Within r2SCAN meta-GGA, CsTlCaF$_6$ (space group Imma, no. 74) is found to have a field gradient Vzz (Cs) of -3.99 ×10²¹ V/m², a field gradient's asymmetry (Cs) of 0.64, a quadrupole coupling size (Cs) of 0.331 MHz, a highest NQR line (Cs) of 0.068 MHz, a field gradient Vzz (Tl) of 12.8 ×10²¹ V/m² and a field gradient's asymmetry (Tl) of 0.76.
Within r2SCAN meta-GGA, CaIr$_2$Si (space group I4$_1$/amd, no. 141) is found to have a field gradient Vzz (Ca) of -1.42 ×10²¹ V/m², a field gradient's asymmetry (Ca) of 0.65, a quadrupole coupling size (Ca) of 1.40 MHz, a highest NQR line (Ca) of 0.286 MHz, a field gradient Vzz (Si) of -2.10 ×10²¹ V/m² and a field gradient's asymmetry (Si) of 0.15.
Ba$_3$Cu$_2$O$_6$ (space group I4/mmm, no. 139) was studied in r2SCAN meta-GGA, where its field gradient Vzz (Cu) equals 1.96 ×10²¹ V/m², its field gradient's asymmetry (Cu) equals 0.13, its quadrupole coupling size (Cu) equals 10.4 MHz and its highest NQR line (Cu) equals 5.22 MHz.
PbGaTaO5 (space group C2/c) was studied in r2SCAN meta-GGA, where its field gradient Vzz (Ta) equals 13.3 ×10²¹ V/m², its field gradient's asymmetry (Ta) equals 0.43, its quadrupole coupling size (Ta) equals 1020 MHz and its highest NQR line (Ta) equals 214 MHz.